DFT results

| Compound | Space group | System | Theory | Remark | C44 [GPa] | Isotropic Poisson ratio (VRH) | Isotropic aggregate VP [km/s] | Aggregate shear-wave velocity VS [km/s] | Debye characteristic temperature from elastic data [K] |
|---|---|---|---|---|---|---|---|---|---|
| trigonal Cd₆SSe₃Te₂ | P3m1 | - | PET-OMAD-S (machine-learned potential) | - | 32.97 | 0.323 | 3.686 | 1.887 | 220.1 |
| trigonal SnGe₂SSe₂ | P3m1 | - | PET-MAD-S 1.6 (machine-learned potential) | doubtful: it relaxed to a cell whose proportions differ from the given one's by over 8% | 29.73 | 0.234 | 3.154 | 1.858 | 210.9 |
| trigonal Ga₂Al₄AsBi₅ | P3m1 | same cell size and shape as Ga₂Al₄AsSb₅ | DFT-PBEsol | - | 20.34 | 0.343 | 3.733 | 1.826 | 201.1 |
| rhombohedral Ca₄N₂HCl | R-3m | - | PET-OMAD-S (machine-learned potential) | - | 36.89 | 0.205 | 6.497 | 3.959 | 506.9 |